First-principles data

## Ca3GeS4 (space group Pmm2, No. 25)
DFT (r2SCAN) results
mean Bader atomic volume of calcium: 13.2 Å3
mean Bader atomic volume of germanium: 18.6 Å3
mean Bader atomic volume of sulfur: 30.8 Å3

## Co2Zn3Si (space group Fd-3m, No. 227)
DFT (r2SCAN) results
mean Bader atomic volume of cobalt: 12.0 Å3
mean Bader atomic volume of zinc: 12.8 Å3
mean Bader atomic volume of silicon: 11.1 Å3